DFT results

[HSE06] HfAuAg, (110) slab, about 8 Å thick, with Cd for the outermost Ag: work function = 4.43 eV